Computed values

chlorinated monoclinic HfO2(-111), with 9.2 Cl per nm², ligand transfer Cl* + Hhfac → hfac* + HCl, which hands hfac to a top Hf atom (originally bonded to 4 O and 3 Cl), 1.31 nm² cell by rev-vdW-DF2//r2SCAN+rVV10 (remark: r2SCAN+rVV10 missed its lab check on barriers; a far lower form of the product probably exists; a lower path may exist; includes the strain of a crowded layer; the saddle may be that of another motion) => barrier for the reverse step, starting from the adsorbed products 0.65 eV
SiO₂-covered GaN(11̄00), O atom (bonded to 1 H at 0.97 Å, 1 Si at 1.67 Å and 1 Ga at 2.05 Å; bonded to the added H; 1.0 Å into the amorphous SiO2 from the interface) at an N vacancy with added 2 H (charge +3; 0.3 Å into the amorphous SiO2 from the interface) in a stack by r2SCAN ΔSCF on HSE06 geometries (remark: atoms' shifts narrowly missed their lab check; one small model of the interface; atoms move off their sites; the passivant doesn't stay bonded at the defect; a lower structure may be missing) => O 1s BE shift (reference: mean peak position inside the amorphous SiO₂, defect absent) 3.23 eV
Si₀.₅Ge₀.₅(100)-(2×1) with the dangling bond of every dimer atom saturated by one Cl, N atom (bonded to 2 H and C, and to Si of the surface; donating 2 H bonds to Cl) of intact adsorbed aniline, coverage 0.82 × 10¹⁴ cm⁻² by HSE06 ΔSCF on r2SCAN+rVV10 geometries (remark: not checked against measurements; one random arrangement of the alloy) => N 1s core-electron binding energy shift ΔCEBE relative to N with 2 H and C as bonded neighbours in aniline vapour 1.00 eV
clean α-Al₂O₃(11̄02) surface, ordered monolayer of the carboxylic acid C5H10O2 (R-COOH → RCOO* + H*, R = butyl, H* on a surface anion) by optB88-vdW on rev-vdW-DF2 geometries (remark: this kind of calculation missed its lab check) => surface coverage giving the lowest energy per molecule, out of 2.74 and 4.11 4.11 molecules/nm²
amorphous In-Ga-Zn oxide (In:Ga:Zn = 2:3:1), O atom (bonded to 3 In and 1 Zn; 3.02 Å from the defect) at an O vacancy holding one H (charge +1; as H on metal; the missing O was bonded to 2 In and 2 Ga; nearest metals Ga at 1.9 Å, In at 2.3 Å, Ga at 2.5 Å, In at 2.8 Å and Ga at 3.6 Å) by LAK on r2SCAN geometries (remark: such values missed their lab check; a learned potential made the glass) => ¹⁷O quadrupolar coupling constant C_Q -2.67 MHz
epitaxial Al₀.₂₅Ga₀.₇₅N constrained to the in-plane lattice of its GaN(0001) substrate, N atom (bonded to 1 Al at 1.91 Å and 3 Ga at 1.94 to 1.96 Å; 3.2 Å from the defect's centre; 4.1 Å into the Al0.25Ga0.75N from the interface at the N face (000-1) of GaN) at an N vacancy (charge +1; 4.1 Å into the Al0.25Ga0.75N from the interface at the N face (000-1) of GaN) in a stack by HSE06 ΔSCF (remark: atoms' shifts narrowly missed their lab check; one small model of the interface; the alloy is an ordered stand-in; includes this model's interface dipole) => N 1s CLS vs. the mean BE in the defect-free GaN interior 0.33 eV
the aqueous cleavage of the Si-O bond of SiF3-OSi(OH)3 (a cluster model of SiO2) by acid hydrolysis with H3O⁺, 1 further explicit water, etchant at 1 mol/L, associative path by PBE0-D3(BJ)/SMD//B3LYP-D4 (remark: this method missed its lab check; a lower path may exist; with so few waters the barrier may be far off) => Δ‡G at 25 °C (greatest increase from the reactants or any preceding local minimum) 106.5 kJ mol⁻¹, log10 k (Eyring, per bond, k in s⁻¹, 25 °C, 1 M etchant) -5.9
substitutional palladium impurity on a host site 2.2 Å below the stepped (211) face of rhodium by rev-vdW-DF2 (remark: this method missed its lab check on pure metals) => ΔE_sub (Pd from Pd(s), Rh to Rh(s)) 0.25 eV, energy of the impurity at this site relative to the same kind of site 4.5 Å deep (negative means more stable here) -0.04 eV
reaction Al(CH₃)Cl₂* → Al(CH₃)Cl* + Cl* on Al-terminated D023-ZrAl₃(110) by rev-vdW-DF2 (remark: this method missed its lab check) => activation energy from the adsorbed reactant 0.13 eV, transition-state energy relative to the gas-phase reactant -1.80 eV
IrCl(CO)₃* → IrCl(CO)₂* + CO* on NH-precovered Ir(111) (5.8 NH/nm²), in-plane cell area 1.03 nm² by harmonic transition-state theory on optB88-vdW//rev-vdW-DF2 (remark: the same calculation in rev-vdW-DF2 missed its lab check on clean surfaces' barriers; the layer rearranges into a higher form than its reference, and a lower one may exist; may be too fast, as any rise to the separated fragments isn't counted) => log10 of the reactive sticking coefficient at 300 °C, neglecting site blocking by the layer 0.0
protolytic elimination of HCl from Nb(NH₂)Cl₄ + NH₃ to form Nb(NH₂)₂Cl₃ in the gas phase by ωB97M-V//ωB97X-D3(BJ) (remark: this method missed its lab check on activation energies; a lower saddle may exist) => enthalpy of activation at 298 K (singlet pathway, from separated reactants) 44.9 kJ mol⁻¹
amorphous oxide of In and Ga in the atomic ratio 2:1, O atom (bonded to 2 In and 1 Ga; 3.24 Å from the defect) at an O vacancy (charge +2; the missing O was bonded to 1 In and 2 Ga; nearest metals Ga at 2.1 Å, Ga at 2.2 Å, In at 2.3 Å, Ga at 3.2 Å and In at 3.5 Å) by HSE06 on r2SCAN geometries (remark: such values missed their lab check; a learned potential made the glass) => ¹⁷O quadrupolar coupling constant C_Q 5.29 MHz
free-standing (101̄0) film of hexagonal La₂O₃, space group P-3m1, 4 cation layers thick, Miller indices referred to a 3.9 × 3.9 × 6.1 Å cell, 2×1 surface cell, 5 H₂O adsorbed per 48 Å² cell on each surface by one-shot HSE06 on r2SCAN+rVV10 orbitals and geometries (remark: the same calculation in r2SCAN+rVV10 missed its lab check; the bare film is only metastable) => average adsorption energy E_ads per H₂O molecule, referenced to the clean slab (negative if favourable) -1.325 eV
4H-SiC, B_Si–Cᵢ pair, minimum-energy configuration at every charge state by HSE (remark: not checked against measurements) => relaxation volume in charge state 0 2.7 Å3, rate of change of formation energy with (001) in-plane biaxial tensile strain at charge 0 -83 meV/%, strain derivative of the defect formation energy for uniaxial stress along [100] (tensile strain positive), charge state 0, minimum over defect orientations -97 meV/%, dE_f/dε for uniaxial stress ∥ [100] (ε > 0 in tension, q = 0, max. over orientations) 95 meV/%
BN in F-43m, C migration by the vacancy mechanism, path: the lowest for long-range travel, on N's site, paired with a vacancy of N, charge 0 by HSE (remark: not checked against measurements) => lowest principal component of the activation elastic dipole tensor, transition state minus the orientation average of the ground state (positive if the crystal expands) -11.5 eV, intermediate principal component of the activation elastic dipole, saddle point minus orientation-averaged ground state (positive if it expands the crystal) 7.0 eV, highest principal value of the activation elastic dipole tensor (saddle point minus orientation-averaged ground state, positive for expansion) 35.4 eV
amorphous SnO₂ network, reaction Sn-O + NH3 → Sn-NH2 + H-O of one molecule with one Sn-O bond, at the saddle point for one 2.01 Å bond chosen for a low-lying saddle, Sn under attack bound to 6 O, departing O bound to 3 Sn at 132° and 138° from the bond by r2SCAN+rVV10 (remark: a learned potential made the glass; other bonds change too; the attacked bond doesn't fully break) => partial charge of the attacked tin from Bader analysis 2.59 e, Bader charge q(O) of the leaving atom -1.28 e, atoms-in-molecules (AIM) net charge of the molecule's nitrogen -1.39 e, Bader charge q(H) of the transferred atom 0.61 e